(101) surface of α-cristobalite SiO<sub>2</sub> with 4.9 Q³ silanols/nm², band of the scissor of CH2 bonded to C and N (mixed with the antisymmetric deformation of CH3 bonded to C; 2 modes per cell) at the reacting site after the step O-H* + SiMe3(NEt2) → O-SiMe2(NEt2)* + CH4, cell covering 1.6 square nanometres
functional: r²SCAN+rVV10
remark: the product may have lower forms
share of the named motion in the band: 70 %

β-Si3N4(0001) with 6.0 NH2 and 6.0 NH per nm², band of the scissor of NH2 bonded to Hf and N (mixed with the scissor of NH2 bonded to Hf and Si; one mode per cell) at the reacting site after the step N-HfCl3* + N2H4 → N-HfCl2(NHNH2)* + HCl (earlier: HfCl4 binds at N-H and loses Cl as HCl), 1.5 nm² cell
functional: r²SCAN+rVV10
remark: the product may have lower forms
share of the named motion in the band: 76 %